compound & symmetry & system & method & remark & workfunction [eV] \\
\hline
BaLa2Zn3 (110) & P4/mmm & 8.0 Å film & r²SCAN & - & 2.80 \\
In3Sb2 (10-10) & P-3m1 & 17.0 Å film & r²SCAN & doubtful & 4.17 \\